r²SCAN+rVV10//rev-vdW-DF2 run on the reaction CH2C* + O* → CHC* + OH* on Ru(10-15) (remark: the same calculation in rev-vdW-DF2 missed its lab check) finished: activation barrier from the separately adsorbed reactants = 1.56 eV
optB88-vdW//rev-vdW-DF2 run on Langmuir–Hinshelwood step N(CH3)2* + NH3* → HN(CH3)2* + NH2* on Mo(321) (remark: the same calculation in rev-vdW-DF2 missed its lab check) finished: activation barrier from the separately adsorbed reactants = 0.92 eV